First-principles data

Q: What does r2SCAN+U give for MgMnO$_{3}$ in R$\bar{3}$, no. 148?
A: The ΔE$_{f}$ is -2.4 eV atom⁻¹.

Q: What does r2SCAN give for Ca2NiC2 in C2/c?
A: The ΔE$_{f}$ is -0.2 eV atom⁻¹.

Task: estimate the r2SCAN result for DyCuSn in P6$_{3}$mc, no. 186.
Answer: ΔE$_{f}$ -0.7 eV atom⁻¹

Q: What does r2SCAN give for rock-salt LuBi in Fm-3m?
A: The ΔE$_{f}$ is -0.9 eV atom⁻¹.

Task: estimate the r2SCAN+rVV10 result for Pb$_{15}$TiO$_{17}$ in Pmm2, no. 25.
Answer: ΔE$_{f}$ -1.5 eV atom⁻¹

Q: What does r2SCAN+U+rVV10 give for brannerite-type MnV2O6 in C2/m?
A: The ΔE$_{f}$ is -2.3 eV atom⁻¹.
As measured, it has a formation enthalpy of -477.9 kcal/mol (298 K, calorimetry).

Task: estimate the r2SCAN result for Cr3Si-type Mo$_{3}$Sn.
Answer: ΔE$_{f}$ 0.1 eV atom⁻¹

Q: What does r2SCAN give for TlSe-type In$_{0.5}$Ga$_{0.5}$Se?
A: The ΔE$_{f}$ is -0.6 eV atom⁻¹.

Task: estimate the r2SCAN result for D022 NbGa$_{3}$ (no spin).
Answer: ΔE$_{f}$ -0.3 eV atom⁻¹

Q: What does r2SCANh give for TlCu$_{2}$NbS$_{4}$ in Ama2, no. 40?
A: The ΔE$_{f}$ is -0.8 eV atom⁻¹.

Task: estimate the r2SCAN result for NaYBeF6 in P21/m.
Answer: ΔE$_{f}$ -3.8 eV atom⁻¹

Task: estimate the r2SCAN result for SrZrN$_{2}$ in I4$_{1}$/amd, no. 141.
Answer: ΔE$_{f}$ -1.4 eV atom⁻¹

Q: What does HSE06 give for CuPN$_{2}$ in I$\bar{4}$2d, no. 122?
A: The ΔE$_{f}$ is -0.3 eV atom⁻¹.

Q: What does rev-vdW-DF2 give for BeB$_{2}$C$_{2}$ in Pmmn, no. 59?
A: The ΔE$_{f}$ is -0.1 eV atom⁻¹.

Task: estimate the r2SCAN result for Y$_{3}$AlC in Pm$\bar{3}$m, no. 221.
Answer: ΔE$_{f}$ -0.5 eV atom⁻¹

Task: estimate the r2SCAN result for perovskite NaOsO$_{3}$.
Answer: ΔE$_{f}$ -1.5 eV atom⁻¹